DFT results

initially bare amorphous Al2O3 surface at an adsorbed HF coverage of 2.7 nm⁻², reaction HF(g) → HF(surface, split or whole), 1.11 nm² slab cell | rev-vdW-DF2//r2SCAN+rVV10 (remark: not checked against measurements; a rebuilt layer, which a real surface needn't reach; one patch of a glass that a learned potential made) | coverage-averaged reaction energy, 0 → this coverage -2.18 eV | mean reaction energy between 0.9 nm⁻² and this coverage -1.94 eV
polar Pca2₁ ZrO2 containing Zn on 3.12% of cation sites together with compensating O-site vacancies on 1.56% of O sites, (111) film, +2% biaxial strain, one Zr31ZnO63 SQS | r2SCAN+rVV10 (remark: not checked against measurements) | unit-cell parameter a 5.319 Å | b-axis lattice constant 5.100 Å | c-axis lattice parameter 5.122 Å
monoclinic ZrO2, chromium-for-zirconium substitution (Cr(Zr)), total magnetic moment 2 μB for q = 0 and 3 μB for q = -1 | HISS (remark: the host also self-traps holes; such values missed their lab check) | E_em^vert (h⁺ capture, initial q = -1) 0.47 eV | vertical photoionization energy for hole emission from charge state 0 3.11 eV
H interstitial in an amorphous In-W mixed oxide (In:W = 14:1 by moles of metal), 156-atom model no. 1 | r²SCAN (remark: a learned potential made the glass; not checked against measurements) | average site energy over all O sites, referenced to the lowest-energy configuration found, q = +1 0.96 eV | std. dev. of E over all O sites, charge state +1 0.41 eV